At the r²SCAN level, ordered FrAuSe0.75S0.25 (Imm2, no. 44) shows an average electron effective mass of 0.36 m_0. At the LDA level, zinc-blende Si0.5Ge0.5 (4.5 GPa) shows a mean atomic volume of 20.1 A^3/atom. At the GGA-PBEsol level, VNi6Bi (P4/mmm) (-2% biaxial strain in the (001) plane) (remark: doubtful: the average over energy may be far from the value at the Fermi level itself, and can even change the other way) shows an average DOS within approximately ±0.2 eV of the Fermi level of 0.793 states/eV per atom. According to r²SCAN, ordered RbBa0.5Sr0.5Sb (P-4m2, no. 115) has a computed minimum direct energy gap of 1.424 eV.